Simulation summary

LDA gives a bilayer of HfSSe (S-Hf-Se from the bottom) on HfSSe (Se-Hf-S from the bottom) sliding from AcB CaB to AcB AbC stacking (sites lettered from the bottom, anions in capitals) (remark: not checked against measurements; the LDA lacks long-range dispersion) an interlayer binding energy of 10.19 meV/Å^2. r²SCAN on r²SCAN+rVV10 geometries predicts that the reaction Y-O + H2 → Y-H + H-O of one molecule with one Y-O bond in amorphous-phase Y$_{2}$O$_{3}$ (breaking one 2.32 Å bond, chosen for its low saddle-point energy, between an attacked Y with 6 O ligands and a leaving O linking 3 Y at 96° and 131° to the bond) (remark: the same calculation in r2SCAN+rVV10 missed its lab check on reaction energies; a learned potential made the glass; other bonds change too; the search is unsure in glasses with a metal) has a net reaction energy E$_{rxn}$ (reference: molecule in vacuum and empty glass matrix, negative values favorable) of 0.25 eV. r²SCAN predicts that an In atom (bonded to 5 O; to 6 O without the defect; 2.81 Å from the defect) at an O vacancy holding two H (charge +2; as one H on metal and a hydroxyl; the missing O was bonded to 3 In and 1 Ga; nearest metals Ga at 1.8 Å, In at 2.2 Å, In at 2.5 Å, In at 2.8 Å and In at 3.6 Å) in amorphous oxide with a metal composition of In:Ga:Zn = 10:1:1 (remark: not checked against measurements; a learned potential made the glass; includes a lasting rearrangement of the glass; without the cell's charged background, about 0.2 eV higher per unit of positive charge; with the core hole its sign may differ) has an initial-state In 1s core-level binding energy shift relative to the In average in the defect-free film of 0.09 eV and an initial-state In 1s core-level shift (CLS) from the same atom's binding energy in the pristine structure of 0.15 eV. HSE06 gives a Re dopant on an In site in In$_{3}$AlAs$_{4}$ (space group No. 215) (ordered alloy) a ZPL for capture of a valence-band hole (initial charge state 0) of 0.54 eV, a relaxation energy E$_{rel}$ (hole capture, initial charge 0) of 0.08 eV, a vertical emission energy for radiative hole capture by the 0 state of 0.47 eV and an emission FWHM at 300 K for hole capture in charge state 0 of 0.15 eV. r²SCAN+rVV10 gives one triplet O2 molecule in amorphous-phase GeSe$_{2}$ (most stable site in a single supercell, center 3.61 Å from the nearest unperturbed host atom, shortest guest–host distance d(O–Se) = 3.49 Å, static) (remark: a learned potential made the glass; the search can miss sites where the gas takes an electron or reacts) a Bader charge q$_{mol}$ of the molecule of -0.05 e, a spin population on the molecule normalised to that of the free molecule of 0.99, a molecular bond distance d$_{mol}$ of 1.226 Å, a maximum atomic displacement of the glass of 0.09 Å and a glass strain energy of 0.00 eV. HSE06 gives a Ge dopant on a La site complexed with a F dopant on an O site in hexagonal lanthanum sesquioxide (charge -1, spin 1/2, on the O site with 4 La at a mean 2.39 Å, about C1 symmetry, nucleus: La with 7 O at 2.34 to 3.10 Å, 3.72 Å from the atom with the most spin) (remark: this charge is never the stable one) a Voronoi spin population of the atom of 0.032 electrons, a N$_{p}$↑ − N$_{p}$↓ in the atom's PAW sphere of 0.001 electrons, an integrated d spin density inside the atomic PAW sphere of 0.007 electrons and a f-electron spin density integrated over the atomic PAW sphere of 0.003 electrons. transition-state theory on r²SCAN+rVV10 gives the reaction Si-C + CH3OH → Si-OCH3 + H-C of one molecule with one Si-C bond in amorphous SiOCN with 11% H (modelled as Si40O40N18C10H14) (at one 1.91 Å bond picked for a low transition state, with the attacked Si bonded to 1 O and 3 C, and the leaving C to 4 Si at angles of 106°, 107° and 122° to the bond) (remark: not checked against measurements; the glass is a bond-switching model; no tunnelling or back reaction) a log10 of the attempt frequency in s⁻¹ at 900 °C, including the zero-point energy factor of 12.1. RPBE//rev-vdW-DF2 gives AlH3(N(CH3)3) adsorbed on Al-terminated θ-CuAl2(001) precovered with 1.1 hfac per nm² (1.83 nm² cell, hfac: hexafluoroacetylacetonate) (remark: the same calculation in rev-vdW-DF2 missed its lab check on clean surfaces; the clean surface's cell may differ in width) a ΔΔE_ads vs. clean surface (positive = weaker binding) of 0.04 eV. DD-r²SCAN predicts that a substitutional Te dopant complexed with a substitutional Pt dopant in diamond cubic elemental silicon (total spin moment of 0 μB in the +2 charge state and 1 μB in the +1 charge state) has an ε(2+/+) − E$_{v}$ of 0.23 eV and an E$_{c}$ − ε(2+/+) of 0.92 eV. HISS predicts that an interstitial H atom in zincblende boron nitride (total spin moment of 0 μB in the +1 charge state and 1 μB in the 0 charge state) (remark: such values missed their lab check) has a Franck–Condon relaxation energy in charge state +1 after a vertical transition from charge state 0 of 0.94 eV, a Huang–Rhys factor for lattice relaxation after the charge-state change 0 → +1, evaluated in charge state +1 of 9.1, an effective phonon frequency ħΩ for charge state +1 in the +1/0 configuration coordinate diagram of 97 meV, a Franck–Condon relaxation energy in charge state 0 after a vertical transition from charge state +1 of 1.05 eV, a Huang–Rhys factor for lattice relaxation after the charge-state change +1 → 0, evaluated in charge state 0 of 9.1 and an effective phonon frequency ħΩ for charge state 0 in the +1/0 configuration coordinate diagram of 111 meV. PBEsol with a finer k-mesh on r²SCAN+rVV10 geometries gives a wurtzite Al$_{0.75}$Y$_{0.25}$N(0001) capacitor with Zr-terminated ZrB$_{2}$(0001) electrodes under short-circuit boundary conditions (abrupt-interface single-domain slab with 8 cation planes, minority cations forming ordered zigzag chains, film lattice imposed in plane on AlB$_{2}$-type ZrB$_{2}$) (remark: the same calculation in r2SCAN+rVV10 missed its lab check; the electrode is strained by up to 5.6%; carriers spilled into the film in r2SCAN+rVV10, so barriers and fields reflect a pinned band edge, not the interface; includes any change in the interface's bonding) a change in electron barrier height on polarisation reversal (pointing away from the electrode minus towards it) of -1.89 eV. r²SCAN on HSE06 geometries gives a Ti dopant on a Mg site complexed with a F dopant on an O site in rocksalt magnesium monoxide (charge +1, spin 1, about C4v symmetry, nucleus: Ti with 5 O at 2.13 to 2.16 Å and 1 F at 2.24 Å, part of the defect and with the most spin) (remark: transition-metal guests' couplings missed their lab check; the orbital term is left out, and may be large; in a test radical the isotropic part was over 25% off the all-electron value) an A$_{dip}$(⁴⁷Ti) (A∥ = A$_{iso}$ + 2A_dip) of -7.21 MHz. r²SCAN+rVV10 gives the reaction Sn-O + H2 → Sn-H + H-O of one molecule with one Sn-O bond in amorphous-phase ZnSnO$_{3}$ (at a representative 2 Å Sn–O bond, with the attacked Sn coordinated by 5 O, and the leaving O by 2 Sn and 1 Zn at 126° and 132° to that bond) (remark: a learned potential made the glass; reducing the cations instead may be far more favourable; the attacked bond doesn't fully break) a calculated Γ-point band gap of the cell at the transition state of 1.36 eV and a calculated Γ-point band gap of the product supercell of 1.46 eV. r²SCAN gives Fe diffusing interstitially in moly disilicide (space group No. 139) a magnetic moment of Fe at the transition state of 1.61 μB, a saddle-point relaxation volume of 20.0 Å3, a shortest Fe-Si interatomic distance at the saddle point of 1.98 Å and a shortest Fe-Mo interatomic distance at the saddle point of 2.18 Å. HSE06 predicts that a Rh dopant on a Ga site in GaAlSb$_{2}$ (space group No. 115) (ordered alloy) (remark: a lower state may be missing) has a ZPL position for electron capture by a center of charge +1 of 0.88 eV. harmonic transition-state theory on RPBE//rev-vdW-DF2 predicts that the dissociation of adsorbed Al(CH$_{3}$)$_{2}$Cl into adsorbed Al(CH$_{3}$)Cl and CH$_{3}$ on mixed Al/Ir-terminated IrAl(110) precovered with 3.9 aluminum atoms per nm² (supercell area of 1.02 nm²) (remark: the saddle is mainly another motion than the bond's breaking; may be too fast, as any rise to the separated fragments isn't counted; further bonds break past the saddle) has a log10 γ at 300 °C, γ = reaction probability per gas-surface collision of -0.1. DD-PBE0 on HSE06 geometries gives Cl on O's site next to Ge on Al's site in α-Al2O3 (space group R-3c) (charge -1, spin 1/2, about C1 symmetry, nucleus: Ge with 3 O at 2.01 to 2.10 Å and 1 Cl at 2.65 Å, part of the defect and with the most spin) (remark: the isotropic part lacks core polarization) a ⁷³Ge Fermi contact hyperfine interaction of 31.5 MHz and an anisotropic ⁷³Ge hyperfine coupling constant b (A∥ = a + 2b) of -43.8 MHz. r²SCAN+rVV10 predicts that layered hexagonal phase of GaN containing beryllium at 8.33% and titanium at 8.33% of the cation sites, constrained to stay flat (stress-free, Ga$_{40}$Be$_{4}$Ti$_{4}$N$_{48}$ SQS supercell, one configuration) has an effective coordination of N atoms of 3.4 and a mean bond length at N sites of 1.911 Å. r²SCAN on r²SCAN+rVV10 geometries gives an O atom (in C9H21O3Ti; bonded to C and Ti; one of 2 alike) of the adsorbed product of the step O-H* + Ti(OiPr)4 → O-Ti(OiPr)3* + iPrOH on hydroxyl-terminated wurtzite ZnO(0001) with bridging OH at a surface density of 5.6 nm⁻² (θ = 0.92 nm⁻²) (remark: the slab has an unscreened polarization field; the product may have lower forms) a Bader atomic charge q(O) in the electronic ground state of -1.18 e, a q$_{Bader}$(O) with the core hole (hole charge included) of -0.71 e, a Bader electrons gained by the adsorbate upon core-hole creation (overestimates the charge transfer) of 0.22 and a spread of the O 1s initial-state shifts across like atoms (highest minus lowest) of 0.06 eV. r²SCAN predicts that a Si dangling bond backed by two O and one Si near the SiO$_{2}$/Si(001) interface (model 2) (0.9 Å into the amorphous SiO2 from interface 1, total charge 0, reaction: Si-H + H2S → Si-SH + H2) (remark: one path at one site in one model; not checked against measurements) has a barrier for the forward reaction of 1.67 eV, a reverse reaction barrier of 1.31 eV and an energy change of the reaction (products minus reactants) of 0.37 eV. r²SCAN predicts that an O vacancy with added 2 F near the interface of Al2O3 on Ga-terminated GaAs(001) (0.1 Å into the amorphous Al2O3 from interface 1, the upper cation-terminated (001) face of GaAs against Al2O3) (remark: one site in one model; includes a wider rearrangement of the stack; a lower structure may be missing; not checked against measurements) has a passivation reaction energy E$_{r}$ (products minus reactants) using F$_{2}$ molecules as the reference, with the Fermi level halfway between the GaAs band edges of -7.30 eV and a passivation reaction energy (negative if exothermic) from 2 HF, releasing H2 (Fermi level at mid-gap of GaAs) of -1.67 eV. LC-ωPBE-D3(BJ)/SMD//B3LYP-D4 predicts that the oxidation of the Ge–Si bond in GeH(OH)$_{2}$-SiH$_{3}$ (a cluster model of SiGe) by aqueous H$_{2}$O$_{2}$ in the presence of HCl (microsolvated by 3 additional waters, 1 M etchant with its components preassociated, oxidation via a stepwise route) (remark: this method missed its lab check; in ωB97M-V/SMD it lies below a neighboring minimum, so is no barrier from that side) has a G(TS1) − ΣG(isolated reactants) at 25 °C (Si–O bond formation and 2 H transfers) of 55.8 kJ/mol. GGA-PBEsol predicts that the band of the bend of CH bonded to two C and Ru (mixed with the C-C stretch of CH bonded to two C and Ru; the highest in wavenumber of 6 such; 2 modes per cell) at the reacting site after the step RuCp2 → Ru(C5H5)* + C5H5* on bare Ta(110) (1.2 nm² cell) (remark: not checked against measurements; the product may have lower forms) has an IR band intensity per simulation cell (electric field along the surface normal) of 0.1 km/mol. HSE06 ΔSCF gives an added O atom (bonded to 1 H at 0.97 Å, 1 Al at 1.83 Å and 1 As at 2.00 Å; 0.2 Å into the In0.5Ga0.5As from the interface) at an As dangling bond (backed by one Al, one Ga and one In) with added OH (charge 0; 0.6 Å into the In0.5Ga0.5As from the interface) in a stack of Al$_{2}$O$_{3}$/As-terminated In$_{0.5}$Ga$_{0.5}$As(001) (remark: atoms' shifts narrowly missed their lab check; one small model of the interface; the alloy is an ordered stand-in; includes this model's interface dipole) an O 1s BE shift (reference: mean peak position inside the amorphous Al$_{2}$O$_{3}$, defect absent) of 0.23 eV. rev-vdW-DF2 gives the band of the up-and-down vibration of H bonded to three Ru (mixed with the in-plane vibration of H bonded to three Ru; 3 modes per cell) at the reacting site before the step SiH2* → SiH* + H* (earlier: SiH4 dissociates at its bond to H, then the fragment gives H to the face) on clean Ru(0001) surface (1.0 nm² surface cell) (remark: not checked against measurements; one H had left the Si atom beforehand, which the equation doesn't show) an IR band intensity per simulation cell (electric field along the surface normal) of 0.0 km/mol. GGA-PBEsol predicts that an isolated Ti atom on a WS$_{2}$ monolayer under 1.5% in-plane biaxial tensile strain (remark: the same calculation in r2SCAN+rVV10 missed its lab check on metal adatoms) has an energy change on adsorbing an isolated atom on the surface (negative if bound) of -2.576 eV. HSE06 on r²SCAN geometries gives an O atom (bonded to 3 In and 1 Ga; 2.73 Å from the defect) at an O vacancy holding two H (charge 0; as two H on metals; the missing O was bonded to 4 In; nearest metals In at 2.1 Å, In at 2.2 Å, In at 2.3 Å, In at 2.4 Å and Ga at 3.2 Å) in amorphous In-Ga-Zn oxide (In:Ga:Zn = 4:1:1) (remark: such values missed their lab check; a learned potential made the glass; the sign means little, as η is near 1) a ¹⁷O C_Q of -3.41 MHz. LAK on r²SCAN geometries gives an O atom (bonded to 1 Ga and 2 Zn at 1.79 to 1.90 Å) in a-Ga-Zn-O (cation ratio Ga:Zn = 1:5) (defect-free, melt-quenched sample 4) (remark: such values missed their lab check; a learned potential made the glass) a ¹⁷O C_Q of 4.85 MHz. HSE06 ΔSCF on r²SCAN+rVV10 geometries predicts that an N atom (in C6H18N3Zr; bonded to 2 C and Zr, and to Hf of the surface; one of 2 alike) of the adsorbed product of the step Zr(NMe2)4 → Zr(NMe2)3* + NMe2* on bare monoclinic HfO2(-111) (coverage 0.76 per nm²) (remark: its lab check passed, but had no case like this; the product may have lower forms) has a N 1s binding energy (referenced to the vacuum level of the adsorbate-free surface, calibrated to one measured line) of 403.38 eV. r²SCAN gives an In atom (bonded to 5 O; 3.27 Å from the defect) at interstitial H (charge -1; as H on metal; nearest metals Ga at 1.5 Å, Ga at 1.7 Å, Ga at 2.9 Å, In at 3.0 Å and In at 3.3 Å) in amorphous In-Ga oxide (In:Ga = 1:1) (remark: not checked against measurements; a learned potential made the glass; usually not the lowest form at this charge; without the cell's charged background, about 0.2 eV higher per unit of positive charge; with the core hole its sign may differ) an initial-state In 1s core-level binding energy shift relative to the In average in the defect-free film of -0.10 eV and an initial-state In 1s core-level shift (CLS) from the same atom's binding energy in the pristine structure of 0.22 eV. RPBE//r²SCAN+rVV10 gives the ligand transfer F* + SiCl4 → Cl* + SiFCl3, which hands Cl to a top In atom (originally bonded to 6 F; already with 1 Cl in place of as many F) on InF$_{3}$(01$\bar{1}$2) surface (1.17 nm² supercell) (remark: r2SCAN+rVV10 missed its lab check on barriers; a lower path may exist; other bonds change too) a reverse activation barrier relative to the adsorbed products of 1.14 eV. HSE06-D3(BJ)//r²SCAN+rVV10 predicts that the etch step (*N)(*O)2Si(NH2) + HF(g) + NH3(g) → (*N)(*O)SiF(NH2) + *OH + NH3(g) (HF breaking the Si-O back bond, with NH3 as the proton's relay) on a-Si$_{2}$N$_{2}$O slab carrying 1.7 NH$_{2}$, 3.4 OH and 3.4 NH per nm² of surface (1.18 nm² slab cell, reaction at the Si with starting bonds of 1.63 and 1.64 Å to O and 1.71 and 1.72 Å to N, of which the 1.63 Å one is cleaved) (remark: not checked against measurements; its edge-sharing tetrahedra may be unusually reactive; one patch of a glass that a learned potential made; one site of one small amorphous model; the surface is metastable, as it has a lower form) has an energy of the separated products relative to the separated reactants of -0.22 eV and a ΔE$_{rxn}$ from isolated reactants to adsorbed products (before desorption) of -1.08 eV.